compound & symmetry & functional & electron effective mass m* [m₀] \\
\hline
Sr5Nb4O15 & P-3m1 & r2SCAN & 1.40 \\
NiTeI$_{2}$ & P2$_{1}$/m & r2SCAN+U+rVV10 & 0.79 \\
Cd2TeSe & I-42d & r2SCAN+rVV10 & 0.10 \\
BiCuSF$_{2}$ & Cmcm & r2SCAN & 0.45 \\
K3MgH5 & I4/mcm & r2SCAN & 0.85 \\
lanthanum fluoride selenide (LaSeF) & Pnma & r2SCAN+rVV10 & 2.50 \\
PbAlRuO$_{6}$ & P$\bar{3}$1c & r2SCAN & 2.20 \\
Ag$_{3}$In$_{2}$(PO$_{4}$)$_{3}$ & C2/c & r2SCAN & 0.41 \\
C$_{10}$H$_{10}$Cl$_{2}$N$_{2}$ & P$\bar{1}$ & r2SCAN+rVV10 & 5.80 \\
SrCu$_{2}$GeSe$_{4}$ & Ama2 & r2SCAN & 0.59 \\
Li4Dy3TmTe8 & R-3m & r2SCAN+rVV10 & 0.42 \\
SrV4O10 & Cm & r2SCAN+U & 3.40 \\
OsBr6F2 & P21/c & r2SCAN+rVV10 & 2.10 \\
LiCuHfSeS2 & Cmcm & r2SCAN & 0.61 \\
C16H14N2O4Zn & P-1 & r2SCAN+rVV10 & 47.00 \\
Cu6OF11 & P1 & r2SCAN & 7.80 \\
Hg$_{2}$ReO$_{5}$ & P$\bar{1}$ & r2SCAN+rVV10 & 0.52 \\
SrAl$_{2}$TeO$_{6}$ & C2/c & r2SCAN & 2.70 \\
KBaNbS$_{4}$ & Pnma & r2SCAN+rVV10 & 2.00 \\
PbOsBr$_{6}$ & C2/c & r2SCAN+rVV10 & 7.60 \\
NaAg5Cl6 & C2/m & r2SCAN & 0.32 \\
LiTl$_{4}$F$_{5}$ & I4/m & r2SCAN & 0.42 \\
double perovskite Cs$_{2}$KTbCl$_{6}$ & - & r2SCAN+rVV10 & 1.40 \\
Na$_{2}$PdC$_{2}$ & P$\bar{3}$m1 & r2SCAN & 0.25 \\